Simulation summary

When an In atom (bonded to 5 O; 3.15 Å from the defect) at interstitial H (charge -1; as a hydroxyl; nearest metals Ga at 2.5 Å, Zn at 2.7 Å, In at 2.8 Å, In at 3.1 Å and In at 3.1 Å) in InGaZnO$_4$ in a low-density amorphous state at 4.75 g/cm³ is calculated with DFT (r2SCAN) (remark: such values missed their lab check, which had only other elements; a learned potential made the glass; metals trap two of the electrons, and in HSE06 such forms are almost never as stable as charge +1; includes a lasting rearrangement of the glass), the indium-115 quadrupolar coupling C_Q is 299 MHz and the η$_Q$ is 0.60.
We ran HSE06 on r²SCAN geometries on an In atom (bonded to 5 O; 3.86 Å from the defect) at interstitial H (charge -1; as H on metal; nearest metals In at 1.9 Å, Zn at 2.0 Å, In at 2.0 Å, Ga at 3.2 Å and In at 3.5 Å) in non-crystalline In–Ga–Zn oxide with [In]:[Ga]:[Zn] = 4:1:1 (remark: such values missed their lab check, which had only other elements; a learned potential made the glass; usually not the lowest form at this charge) and found that its indium-115 quadrupolar coupling C_Q is 113 MHz.
We ran DFT (r2SCAN) on an In atom (bonded to 5 O; 2.61 Å from the defect) at interstitial H (charge -1; as H on metal; nearest metals Zn at 1.6 Å, Zn at 1.8 Å, In at 2.6 Å, In at 2.8 Å and Zn at 3.2 Å) in indium zinc oxide (amorphous, 1 In per 1 Zn) (remark: such values missed their lab check, which had only other elements; a learned potential made the glass; usually not the lowest form at this charge; includes a lasting rearrangement of the glass) and found that its indium-115 quadrupolar coupling C_Q is -188 MHz and its η$_Q$ is 0.84.
We ran HSE06 on r²SCAN geometries on an In atom (bonded to 5 O; 3.35 Å from the defect) at interstitial H (charge +1; as a hydroxyl; nearest metals In at 2.5 Å, In at 2.6 Å, In at 2.7 Å, In at 2.8 Å and In at 3.0 Å) in amorphous form of In$_2$O$_3$ (remark: such values missed their lab check, which had only other elements; a learned potential made the glass) and found that its indium-115 quadrupolar coupling C_Q is 318 MHz.
We ran r²SCAN with semicore states on an In atom (bonded to 5 O at 2.09 to 2.25 Å) in non-crystalline In–Ga–Zn oxide with [In]:[Ga]:[Zn] = 4:2:3 (defect-free, melt-quenched sample 6) (remark: such values missed their lab check, which had only other elements; a learned potential made the glass) and found that its indium-115 quadrupolar coupling C_Q is -179 MHz.
When an In atom (bonded to 6 O; 3.80 Å from the defect) at an O vacancy (charge +2; the missing O was bonded to 2 In and 1 Ga; nearest metals In at 2.2 Å, Ga at 2.9 Å, Zn at 3.2 Å, In at 3.4 Å and Ga at 3.8 Å) in non-crystalline In–Ga–Zn oxide with [In]:[Ga]:[Zn] = 2:1:1 is calculated with DFT (r2SCAN) (remark: such values missed their lab check, which had only other elements; a learned potential made the glass; the sign means little, as η is near 1), the indium-115 quadrupolar coupling C_Q is 224 MHz and the η$_Q$ is 0.94.
When an In atom (bonded to 6 O; 3.94 Å from the defect) at an O vacancy (charge 0; the missing O was bonded to 3 In and 1 Zn; nearest metals In at 1.5 Å, Zn at 1.8 Å, In at 2.3 Å, In at 2.9 Å and Zn at 3.3 Å) in non-crystalline In–Ga–Zn oxide with [In]:[Ga]:[Zn] = 5:1:6 is calculated with LAK on r²SCAN geometries (remark: such values missed their lab check, which had only other elements; a learned potential made the glass), the indium-115 quadrupolar coupling C_Q is -89 MHz.
When an In atom (bonded to 5 O; 2.60 Å from the defect) at interstitial H (charge +1; as a hydroxyl; nearest metals In at 2.4 Å, In at 2.6 Å, Ga at 2.7 Å, In at 3.1 Å and In at 3.3 Å) in non-crystalline In–Ga–Zn oxide with [In]:[Ga]:[Zn] = 2:2:1 is calculated with HSE06 on r²SCAN geometries (remark: such values missed their lab check, which had only other elements; a learned potential made the glass; includes a lasting rearrangement of the glass), the indium-115 quadrupolar coupling C_Q is 238 MHz.
We ran HSE06 on r²SCAN geometries on an In atom (bonded to 5 O at 2.05 to 2.29 Å) in non-crystalline In–Ga–Zn oxide with [In]:[Ga]:[Zn] = 3:1:1 (defect-free, melt-quenched sample 4) (remark: such values missed their lab check, which had only other elements; a learned potential made the glass) and found that its indium-115 quadrupolar coupling C_Q is 257 MHz.
We ran HSE06 on r²SCAN geometries on an In atom (bonded to 5 O; 3.51 Å from the defect) (the lower in coupling of 2 such) at interstitial H (charge +1; as a hydroxyl; nearest metals In at 2.5 Å, In at 2.7 Å, Zn at 2.7 Å, In at 2.9 Å and In at 3.1 Å) in amorphous In-Ga-Zn oxide (In:Ga:Zn = 10:1:1) (remark: such values missed their lab check, which had only other elements; a learned potential made the glass) and found that its indium-115 quadrupolar coupling C_Q is -258 MHz.